DFT results

Crystal, Symmetry, Case, Method, Remark, Result
Hf4Zr3TiS16, P-3m1, -, r2SCAN+D3(BJ), -, theoretical E_gap 0.86 eV
Al2Ti (111) surface, "Fm-3m, No. 225", 7.1-Å-thick slab, EAM (force field), "doubtful: the cells may differ in a second way, such as a distortion that only some of them made, so their differences needn't come from the stated change", surface energy -0.02 J/m2